{"formula": "beta-bismuth(I) iodide", "case": "I-site Br (site 2 of 2), substitution level 1/12", "xc": "r2SCAN+D3(BJ)", "unit-cell parameter a [Å]": 14.90, "unit cell dimension b [Å]": 4.359, "lattice parameter c [Å]": 10.64, "avg. dopant–NN distance (2 neighbors) [Å]": 2.945, "atomic volume change ΔΩ/Ω0 [%]": -0.985}
{"formula": "CdZn5S6", "sg": "P3m1", "case": "In substituting for Zn (site 3 of 5), 1 in 15", "xc": "hybrid DFT (HSE06)", "calculated largest spacing between adjacent energy levels near the Fermi level [eV]": 1.843, "calculated HOMO-LUMO gap [eV]": 0.000}
{"formula": "Cd2Ni5Zn5", "sg": "P-3m1", "xc": "DFT (r2SCAN)", "cell volume per atom [Å^3/atom]": 14.1}
{"formula": "Zr2Br7Cl", "sg": "P1", "xc": "PBE+D3(BJ)", "mean nearest-neighbor distance dNN(Br) [Å]": 2.556}
{"formula": "Na2LiRh3O6", "sg": "C2/m", "xc": "r2SCAN+D3(BJ)-ATM", "cell volume per atom [Å^3/atom]": 10.2}
{"formula": "titanium(IV) oxide-II", "case": "(001) surface plane, 4.9 Å thick layer", "xc": "Buckingham (force field)", "surface energy γ [J m-2]": 1.77, "experiment": "TiO2 (rutile, P42/mnm): mean surface energy 2.2 J/m² (anhydrous surface)"}
{"formula": "B2AlAsSb2", "sg": "P3m1", "case": "(11-20) surface plane, 3.8 Å thick layer", "xc": "DFT (PBE)", "remark": "doubtful: it includes the strain energy of another functional's geometry", "surface energy γ [J m-2]": 0.68}
{"formula": "ZrNb2Mn8Al", "sg": "P3m1", "xc": "DFT (PBE)", "ρ_calc [g cm⁻³]": 7.824, "average nearest-neighbour interatomic distance [Å]": 2.482, "unit-cell parameter a [Å]": 4.789, "lattice parameter c [Å]": 7.944, "average nearest-neighbor distance around Zr (CN = 16) [Å]": 2.878, "average nearest-neighbor distance around Nb (CN = 16) [Å]": 2.854}